Computed values

Formula; Space group; Theory; Mean Bader charge (Cs) [e]; Mean Bader charge (Ca) [e]; Mean Bader charge (Pu) [e]; Mean Bader charge (O) [e]
Cs2CaPuO6; Fm-3m; r²SCAN; 0.85; 1.65; 2.80; -1.03